{"formula": "a 4-atom Pd cluster on β-Si3N4(10-10) with 4.5 NH2 and 4.5 NH per nm²", "case": "unreacted with the surface", "xc": "rev-vdW-DF2", "remark": "the same calculation in r2SCAN+rVV10 missed its lab check; the flat form isn't level", "energy difference between heaped or upright and flat-lying structures (former minus latter) [eV]": -0.07}